PBE0-D3(BJ)//ωB97X-D3(BJ) run on reaction TiCl(OH)2(g) + e⁻ → Ti(OH)2(g) + Cl⁻(g) (remark: not checked against measurements) finished: thermochemical onset at 0 K = 1.30 eV
DFT (PBEsol) run on fluorinated α-Al2O3(1-102), with 8.2 terminal F and 8.2 bridging F per nm², band of the Al-F stretch of F bonded to Al (mixed with the motion of the slab's own bonds; the higher in wavenumber of 2 such; one mode per cell), 1.2 nm² cell (remark: not checked against measurements; rough, from few k-points) finished: absolute IR intensity A per cell (E ∥ surface, both directions summed) = 4.6 km/mol
r2SCAN+rVV10 run on (2×1)-reconstructed Si(100) carrying one H on every dimer atom, etch step (*Si)2(*SiH)SiF + H2O(g) → (*Si)2SiF(OH) + *SiH2 (H2O breaking the Si-Si dimer bond), 1.18 nm² cell finished: bond length of the newly formed Si–O bond in the product state = 1.64 Å, bond length of the newly formed Si–H bond in the product state = 1.48 Å
DFT (r2SCAN) run on wurtzite GaN (P63mc), F on N's site, neutral, F relaxed off the site, like an interstitial beside a vacancy finished: interatomic distance between F and the closest of the gallium atoms neighboring it or its unrelaxed position = 1.93 Å, F–Ga distance for the 2nd nearest Ga atom among the neighbors of F and of its initial site = 1.97 Å, F–Ga distance for the 3rd nearest Ga atom among the neighbors of F and of its initial site = 2.23 Å, interatomic distance between F and the closest of the nitrogen atoms neighboring it or its unrelaxed position = 2.53 Å, F–N distance for the 2nd nearest N atom among the neighbors of F and of its initial site = 2.56 Å, distance r(F–Ga) to the 4th nearest Ga (counting atoms neighbouring F or its site before relaxation) = 2.81 Å
LAK on r2SCAN geometries run on a-In2O3, In atom (bonded to 6 O; 2.72 Å from the defect) (the higher in coupling of 2 such) at interstitial H (charge +1; as a hydroxyl; nearest metals In at 2.7 Å, In at 2.7 Å, In at 2.7 Å, In at 2.8 Å and In at 2.9 Å) (remark: such values missed their lab check, which had only other elements; a learned potential made the glass) finished: C_Q(¹¹⁵In) = -135 MHz
ωB97M-V/SMD//B3LYP-D4 run on the transition state in the aqueous cleavage of the Si-N bond of Si(OH)3-N(SiH3)2 (a cluster model of silicon nitride) by HCl, 3 further explicit waters, etchant at 1 mol/L, its parts already together, direct path with no adduct; at this point: Si-Cl forms and Si-N breaks finished: Wiberg bond order between the central Si and the leaving N = 0.20, IAO net charge q(Si) of the central atom = 1.75 e, partial charge on the leaving nitrogen from intrinsic atomic orbital analysis = -1.14 e, WBI(Si–Cl, forming) = 0.68
DFT (r2SCAN) run on missing oxygen atom in amorphous In-Ga-Zn oxide with In, Ga and Zn in the atomic ratio 5:1:3, 168-atom sample no. 3 (remark: a learned potential made the glass; not checked against measurements; the RPA puts such levels lower in energy) finished: CTL (+2/0) depth from the CBM, most stable site at each charge = -0.82 eV
DFT (LDA) run on cubic (zinc blende) Al0.75Sc0.25N with 8.33% cation substitution by Zn and 8.33% anion substitution by O, stress-free, one quasi-random Al32Sc12Zn4N44O4 cell (remark: not checked against measurements) finished: total energy difference with respect to the wurtzite phase = 92.0 meV per formula unit
DFT (r2SCAN) run on non-crystalline In–Ga–Zn oxide with [In]:[Ga]:[Zn] = 2:1:2, Zn atom (bonded to 4 O; 3.40 Å from the defect) at interstitial H (charge -1; as H on metal; nearest metals Zn at 1.7 Å, Zn at 1.7 Å, In at 2.7 Å, In at 3.2 Å and Zn at 3.4 Å) (remark: not checked against measurements; a learned potential made the glass; usually not the lowest form at this charge; without the cell's charged background, about 0.2 eV higher per unit of positive charge; with the core hole its sign may differ) finished: initial-state Zn 1s core-level binding energy shift relative to the Zn average in the defect-free film = -0.14 eV, initial-state Zn 1s core-level binding energy shift relative to the same atom in the defect-free structure = 0.01 eV
DFT (r2SCAN) run on wurtzite AlN doped with 4.17% B on the cation sites, stress-free, one quasi-random Al46B2N48 cell (remark: the same calculation in r2SCAN+rVV10 missed its lab check) finished: in-plane optical dielectric constant (perpendicular to c) = 4.22, ε∞ parallel to c = 4.40
hybrid DFT (HSE06) run on wurtzite Al0.67Sc0.33N carrying Si on the cation sublattice at 8.33% site occupancy and C on the anion sublattice at 8.33% site occupancy, stress-free, one quasi-random Al28Sc16Si4C4N44 cell (remark: not checked against measurements) finished: a-axis lattice constant = 3.270 Å, c = 4.953 Å
HSE06 on r2SCAN geometries run on amorphous Ga-Zn oxide (Ga:Zn = 5:1), O atom (neighbours Ga at 1.90 Å (which has 4 O), Ga at 1.90 Å (3 O), Ga at 2.01 Å (5 O); 2.61 Å from the defect) at an O vacancy (charge +1; the missing O was bonded to 1 Ga and 2 Zn; nearest metals Ga at 1.9 Å, Zn at 2.3 Å, Zn at 2.5 Å, Ga at 3.3 Å and Ga at 3.5 Å) (remark: not checked against measurements; a learned potential made the glass; this form is never the stable one in HSE06) finished: oxygen-17 isotropic hyperfine coupling (HFC) = -72.5 MHz, ¹⁷O hyperfine principal value (smallest in magnitude) = -60.6 MHz, ¹⁷O HFC tensor principal value of intermediate magnitude = -61.0 MHz, ¹⁷O hyperfine principal value (largest in magnitude) = -95.9 MHz
ωB97M-V//ωB97X-D3(BJ) run on the gas-phase dissociation SnHMe2⁻ → SnHMe⁻ + CH3 (remark: not checked against measurements) finished: dissociation energy D_0 = 2.42 eV
DFT (LDA) run on anatase TiO2 with 1 Ga for Ti and 1 interstitial H in 8 formula units, lowest arrangement found, stress-free, space group P1, the ideal anatase cell's axes a ≤ b (remark: the same calculation in PBEsol on the r2SCAN+rVV10 structure missed its lab check) finished: ε∞ along a = 6.57, bb component of the electronic dielectric tensor = 6.30, optical dielectric constant along the c axis = 5.77
DFT (r2SCAN) run on low-density a-InGaZnO4 model with ρ = 5.53 g·cm⁻³, O atom (bonded to 3 In and 1 Zn; 3.86 Å from the defect) at interstitial H (charge +1; as a hydroxyl; nearest metals Zn at 2.4 Å, Ga at 2.5 Å, Ga at 2.5 Å, In at 2.6 Å and In at 3.0 Å) (remark: not checked against measurements; a learned potential made the glass; without the cell's charged background, about 0.2 eV higher per unit of positive charge; with the core hole its sign may differ) finished: initial-state O 1s core-level binding energy shift relative to the O average in the defect-free film = 0.09 eV, initial-state O 1s core-level binding energy shift relative to the same atom in the defect-free structure = 0.04 eV
DFT (r2SCAN) run on IrSi (No. 62), vacancy on the silicon sublattice (remark: this method missed its lab check on diffusion in compounds; the perfect crystal would probably distort at 0 K; a lower path may exist; the crystal distorts easily, so it may depend on the cell; may not be converged with the cell's size) finished: activation energy for diffusion along a (formation + migration), stoichiometric crystal at 300 °C = 3.44 eV, activation energy for diffusion along c (formation + migration), stoichiometric crystal at 300 °C = 3.44 eV
DFT (PBEsol) run on MgCu2-type SrAl2 (Fd-3m), r2SCAN structure finished: ballistic conductance per unit area across the (001) plane = 0.598 ×10¹⁵ S/m², ballistic conductance per unit area across the (110) plane = 0.576 ×10¹⁵ S/m², ballistic conductance per unit area across the (111) plane = 0.559 ×10¹⁵ S/m²
transition-state theory on rev-vdW-DF2//r2SCAN+rVV10 run on bare W(110) slab, reaction Ru(tmm)(CO)3 → Ru(tmm)(CO)3* (between the inhibitors; Ru(tmm)(CO)3 = tricarbonyl(trimethylenemethane)ruthenium) at a full inhibitor layer of (dimethylamino)trimethylsilane (bound by SiMe3(NMe2) → SiC5H14N* + ½ H2; 2.0 per nm²), 1.48 nm² cell, gas at 10 Pa (remark: not checked against measurements; from a constrained structure, not a true saddle; the top may be a constrained point on the way into the layer; with estimated vibrations) finished: log10 of the net rate per site in s⁻¹ at 150 °C, for this reaction in the absence of competing ones = -18.8, log10 of the net rate per site in s⁻¹ at 250 °C, for this reaction in the absence of competing ones = -15.5, log10 of the net rate per site in s⁻¹ at 350 °C, for this reaction in the absence of competing ones = -13.3
rev-vdW-DF2 run on Me-amd* + NH3* → HMe-amd* + NH2* on the Cu(111) surface, HMe-amd: N,N'-dimethylacetamidine, Me-amd: N,N'-dimethylacetamidinate (remark: this method missed its lab check) finished: ETS − EIS, with the reactants adsorbed separately as the initial state = 0.74 eV
BEEF-vdW on rescaled rev-vdW-DF2 geometries run on inward diffusion of O at the Si-terminated tetragonal WSi2(112) surface, the most weakly bound atom of an adsorbed layer of 9.7 O atoms/nm² (8 per cell), with the others left on the surface, from its most stable site on the surface to that up to 2.15 Å deep (remark: not checked against measurements; the layer reconstructs the surface, and other reconstructions may be lower) finished: overall barrier height excluding zero-point energy = 1.97 eV
rev-vdW-DF2 with HSE06 band edges run on monoclinic ZrO2, platinum interstitial, with the pure elements as reservoirs (remark: a lower state may be missing; not checked against measurements) finished: formation energy with the Fermi level at midgap = 3.69 eV, q minimizing the formation energy E_f(q) at EF = Eg/2 above the VBM = 2 e
optB88-vdW//rev-vdW-DF2 run on the reaction PF3* → PF2* + F* on Co(0001) (remark: the same calculation in rev-vdW-DF2 missed its lab check) finished: activation energy from the adsorbed reactant = 1.04 eV, transition-state energy relative to the gas-phase reactant = -0.45 eV
scalar-relativistic r2SCAN run on isolated neutral Br–Hg atom pair, lowest electronic state found, spin-unrestricted finished: net number of unpaired spins at a separation of 0.35 Å = 1, net number of unpaired spins at a separation of 0.4 Å = 3, net number of unpaired spins at a separation of 0.45 Å = 1, net number of unpaired spins at a separation of 0.5 Å = 1, net number of unpaired spins at a separation of 0.6 Å = 1, net number of unpaired spins at a separation of 0.7 Å = 1
DFT (PBEsol) run on polar orthorhombic (Pca21) HfO2 with 6.25% Si on the cation sites, the dopants filling adjacent cation planes in turn, normal to the b axis, stress-free, Hf30Si2O64 cell, uniform polarization reversal with the polar and spacer layers swapping roles (remark: not checked against measurements) finished: energy barrier for polarization reversal = 9.4 meV per formula unit, energy of the switched state referenced to the as-built state, dopants staying on the same sites = -17.5 meV per formula unit, Ps = ΔP/2 along the c axis = 38.2 μC/cm2